Simulation summary

[r²SCAN] Sc4CSe2S (space group Cmmm): bulk modulus = 101 GPa
[PET-OMat-S (machine-learned potential)] Mg2YPd intermetallic (space group Cmcm): bulk modulus = 58 GPa